Simulation summary

Crystal; Symmetry; System; Method; Result
NbNi2B2; I4/mmm; -; r²SCAN; "shear modulus μ 177 GPa; Young modulus 440 GPa"
CdLi2SiTe4; I-42m, tetragonal; -; HSE06+D3; E_form -0.59 eV/atom
barium titanium oxide Ba3Ti3O8; C2/m, monoclinic; element: H; r²SCAN; "mean hydrogen binding energy at interstitial sites 1.34 eV; relative volume change on filling with hydrogen -0.8 %"
V-Fe-Be compound VFe2Be; Fm-3m, cubic; -; r²SCAN; bulk modulus B_0 219 GPa